In2GaAl2Sb5 (space group Imm2) by PET-MAD-S 1.6+D3(BJ) (machine-learned potential) -> Debye temperature (elastic) 225.8 K
ZnSnPAs (space group R3m) by DFT-r2SCAN (remark: doubtful: the gap is so narrow that the bands may be inverted) -> effective mass of electrons 0.05 m₀
InAl3N4 (space group R3m) by DFT-r2SCAN -> ρ$_{calc}$ 4.490 g/cc, average nearest-neighbour interatomic distance 1.908 angstrom, a 3.191 angstrom, c 31.68 angstrom, N-site bond length averaged over the 4 nearest neighbours 1.967 angstrom
In$_{4}$Al$_{2}$NSb$_{5}$ (space group Pm) by DFT-PBEsol -> compression modulus 51 GPa
Cd2BeSSe2 (space group P3m1) by DFT-r2SCAN -> frequency of the lowest Γ-point optical mode (negative values denote imaginary frequencies) 30.76 cm^-1
Sr$_{2}$TiNbO$_{6}$ (space group I4/m), +3% uniaxial strain along [110] by DFT-r2SCAN -> volume 12.7 Å³ per atom
ScSI (space group R$\bar{3}$m) by PET-OMAD-S+D3(BJ) (machine-learned potential) (remark: without LO-TO splitting) -> highest phonon wavenumber at q = 0 (without LO–TO splitting) 329 cm^-1
Hg$_{5}$Se$_{4}$Te (space group R3m), +1.2% uniaxial strain along [0001] by DFT-PBEsol -> frequency of the lowest Γ-point optical mode (negative values denote imaginary frequencies) 16.47 cm^-1
CaLuRh$_{2}$ (space group P4/mmm) by PET-OMat-S (machine-learned potential) -> C44 32.12 GPa, Poisson's ratio ν$_{H}$ in the Hill approximation 0.297, polycrystalline longitudinal sound velocity 3.890 km s⁻¹, isotropic aggregate V$_{S}$ 2.091 km s⁻¹, Debye temperature (elastic) 258.1 K
ZrSiC$_{2}$ (space group P3m1), at 7.5 GPa by DFT-HSE06 -> calculated smallest direct gap 1.367 eV
Pt$_{2}$Pb$_{3}$Se$_{2}$Te$_{3}$ (space group R3m) by SevenNet-l3i5 (machine-learned potential) -> frequency of the lowest Γ-point optical mode (negative values denote imaginary frequencies) -61.63 cm^-1
In2Ga5Sb7 (space group R3m) by PET-OMAD-S (machine-learned potential) -> compression modulus 45 GPa
CsAuCdTe$_{2}$ (space group Cmme) by SevenNet-0 (machine-learned potential) -> volume 40.0 Å³ per atom
VCrB$_{2}$ (space group Amm2), at 5 GPa by DFT-r2SCAN -> frequency of the lowest Γ-point optical mode (negative values denote imaginary frequencies) 277.4 cm^-1
NbRuSi (space group P4/nmm) by DFT-r2SCAN -> N(E) within ~0.2 eV of E$_{F}$ 0.695 states/eV per atom, orientationally averaged unscreened plasma frequency 4.224 eV, ħω_p,ab 4.670 eV, c-axis unscreened plasma energy 3.148 eV, mean ρ$_{0}$ × λ over crystal directions 10.86 10⁻¹⁶ Ω m², basal-plane ρλ 9.248 10⁻¹⁶ Ω m²
Hf$_{2}$V$_{3}$Ag (space group R$\bar{3}$m) by DFT-PBEsol -> compression modulus 162 GPa